1. tetragonal Pd₅InAs (space group P4/mmm): r2SCAN unscreened plasma energy of the conduction electrons 3.29 eV, minimum unscreened plasma energy over polarizations 3.09 eV, plasmonic FOM (−Re ε/Im ε) at 633 nm 0.28, solar energy absorption of an opaque layer 36 %, T_vis of a 10 nm film 20 %, hyperbolic bandwidth 0.00 eV